Simulation summary

- ordered Sn0.2Ge0.8 (Cm): PBE density of states within about 0.4 eV of the Fermi level 0.063 states/eV per atom